AgAl3As2Te2 (P-4m2); r2SCAN+rVV10; calculated E_g: 1.1 eV
orthorhombic In5P3Te3 (Pmm2); HSE06; calculated smallest valence-to-conduction band separation at the same k-point: 0.31 eV